First-principles data

crystal & case & theory & density of states within about 0.2 eV of the Fermi level [states/eV per atom] \\
\hline
Nb & (110)-oriented film, about 9 Å thick, with Mo for the outermost Nb & LDA & 0.951 \\